| formula | space group | system | theory | remark | defect formation energy [eV] |
|---|---|---|---|---|---|
| Ta6VFe | I4/mmm | neutral missing iron atom (Va(Fe)), 32-atom cell, from the pure elements | r2SCAN | - | 2.86 |
| CaTi2O4-type FeCr2O4 | - | neutral missing oxygen atom (v(O)) (next to 3 Cr and 2 Fe), 42-atom cell, from the pure elements | r2SCAN | doubtful: it includes the strain energy of another functional's geometry | 4.41 |
| Zr4N | Pm-3m | neutral missing zirconium atom (v(Zr)) (12-fold site), 40-atom cell, N-rich | PBEsol | doubtful | 1.30 |
| SrRuIrO6 | P312 | neutral hydrogen interstitial (H(i)), 27-atom cell, from the pure elements | r2SCAN | doubtful | -0.78 |
| MgVGe | P4/nmm | neutral germanium self-interstitial (Ge(i)), 24-atom cell, from the pure elements | LDA | doubtful: it includes the strain energy of another functional's geometry | 2.21 |
| Ge5Si2C9 | Pm | neutral germanium self-interstitial (Ge(i)), 32-atom cell, from the pure elements | OFR2 | doubtful: it includes the strain energy of another functional's geometry | 3.18 |
| ScPt3Ga3 | R-3 | neutral missing scandium atom (v(Sc)), 28-atom cell, from the pure elements | HSE06 | doubtful: it includes the strain energy of another functional's geometry | 3.35 |
| Ga8PAs4Sb3 | Cm | neutral phosphorus-on-antimony antisite (P(Sb)) (site 1 of 3), 32-atom cell, from the pure elements | LDA | doubtful: it includes the strain energy of another functional's geometry | -0.25 |
| Hf4ZnInN2 | P-6m2 | neutral hafnium-on-indium antisite (Hf(In)), 32-atom cell, from the pure elements | LDA | doubtful: it includes the strain energy of another functional's geometry | 1.12 |
| Mg14CuAl | P-6m2 | neutral Al-on-Mg antisite (next to 2 Cu and 10 Mg), 48-atom cell, from the pure elements | AM05 | doubtful: it includes the strain energy of another functional's geometry | 0.21 |
| Cu4ZnAl3 | Pmma | neutral missing zinc atom (v(Zn)), 32-atom cell, from the pure elements | HSE06 | doubtful: it includes the strain energy of another functional's geometry | 0.74 |
| Si | P222_1 | neutral lattice vacancy (v(Si)) (site 3 of 7), 72-atom cell, from the pure elements | r²SCAN+rVV10 | - | 3.85 |
| Ba2SrZn2Ga2 | R-3m | neutral missing barium atom (v(Ba)), 28-atom cell, from the pure elements | optB88-vdW | doubtful: it includes the strain energy of another functional's geometry | 2.11 |
| LaNi3Cu | Imma | neutral missing nickel atom (v(Ni)) (6-fold site), 30-atom cell, from the pure elements | HSE06 | doubtful: it includes the strain energy of another functional's geometry | 0.71 |
| Cd4ZnS4Te | Cm | neutral Cd vacancy (site 2 of 4), 30-atom cell, from the pure elements | PBEsol | - | 1.36 |
| CsLiHgSe2 | C2/m | neutral missing selenium atom (v(Se)), 30-atom cell, from the pure elements | PBEsol | - | 1.37 |